Calculated properties

Crystal; System; Functional; Remark; Adsorption energy E_ads (negative = exothermic) [eV]
CO adsorbed on Ru(0001) precovered with 1 ML H in fcc hollows; intact molecule, surface coverage 0.99 nm^-2; RPBE; not checked against measurements; -0.50